Calculated properties

Crystal; Symmetry; Case; Method; Result
tetragonal HfZrBi; P4/nmm; -; r2SCAN+rVV10; "density 10.87 g/cm^3; signed distance to the hull of all other phases (positive above) 137 meV/atom; E_coh 5.29 eV/atom; density of states at the Fermi level 0.92 per eV per atom"
Os3IrB4; Pmm2; -; r²SCAN; "density 16.04 g/cm^3; signed distance to the hull of all other phases (positive above) 80 meV/atom; E_coh 7.22 eV/atom; density of states at the Fermi level 0.52 per eV per atom"
Cd2P3Cl; C2/c; (110) surface; the study of adsorption in HSE06 (starting from r2SCAN+rVV10's structures); energy of adsorption of CO from the Heyd–Scuseria–Ernzerhof (HSE06) functional -0.32 eV
rhombohedral Li3IrF6; R3; -; HSE06; calculated smallest direct band-gap energy Eg,dir 4.88 eV
monoclinic Pb4CdO4I2; C2/m; -; r2SCAN+rVV10; magnetic moment per atom 0.00 μB/atom
trigonal ZnThTeO6(11-20) surface; P312; -; r2SCAN+rVV10; "IE (semilocal DFT) 7.45 eV; χ (semilocal DFT) 3.95 eV"
monoclinic HfO2 supercell with 1 extra N, 1 extra Si and 1 missing O (net charge +2, model 845205); -; -; r²SCAN; energy relative to the initial configuration -1.47 eV
rhombohedral NiIrGaGe(10-11) surface; R3; -; RPBE; RPBE adsorption energy of C 2.47 eV
tetragonal ZnInIO6(110) surface; P42nm; -; r2SCAN+rVV10; "IE (semilocal DFT) 8.52 eV; χ (semilocal DFT) 7.24 eV"
orthorhombic Ca2IrGaC6; Pmmm; -; r²SCAN; calculated E_gap 0.00 eV
LaY2Pt; Pnma; -; r²SCAN; magnetic moment per atom 0.20 μB/atom
orthorhombic PbCu2SiS4; Pmn21; nonmagnetic calculation; r2SCAN+rVV10; ΔHf -0.56 eV/atom